DFT results

1. CaLu₂Se₄ [No. 62]: hybrid DFT (HSE06) calculated band gap 2.0 eV
2. PtSnO₄ [No. 109]: hybrid DFT (HSE06) calculated band gap 2.7 eV
3. Pd4Te3Br4 [P-1]: HSE06+D3 calculated band gap 1.4 eV
4. Th4Os2I3 [P-3m1]: r2SCAN+rVV10 calculated band gap 0.0 eV
5. CaSnTeO6 [P312]: hybrid DFT (HSE06) calculated band gap 4.6 eV
6. Bi₄Sb₂Se₃ [No. 164]: HSE06+D3 calculated band gap 0.7 eV
7. Ag₂BeSiSe₄ [No. 82]: DD-r2SCANH with spin-orbit coupling calculated band gap 2.8 eV
8. spinel Lu₂CdSe₄: hybrid DFT (HSE06) calculated band gap 1.5 eV
9. Rb₂HgTe₂ [No. 72]: hybrid DFT (HSE06) calculated band gap 2.0 eV
10. ordered Ba₀.₅Sr₀.₅O [No. 166]: hybrid DFT (HSE06) calculated band gap 4.0 eV
11. Sc₄Al₃C₆ [No. 194]: hybrid DFT (HSE06) calculated band gap 0.0 eV
12. RbYSe2 [R-3m]: hybrid DFT (HSE06) calculated band gap 2.8 eV